Computed values

Pd2Cu5Au5 in C2/m
functional: r2SCAN
volume-normalized absorption cross section of a small nanosphere in water (400–700 nm): 24 μm²/μm³
volume-normalized absorption cross section of a small nanosphere in water (700–1350 nm): 4.1 μm²/μm³

AlPd4Y2Ge3 in P-4m2
functional: r2SCAN
volume-normalized absorption cross section of a small nanosphere in water (400–700 nm): 25 μm²/μm³
volume-normalized absorption cross section of a small nanosphere in water (700–1350 nm): 6.9 μm²/μm³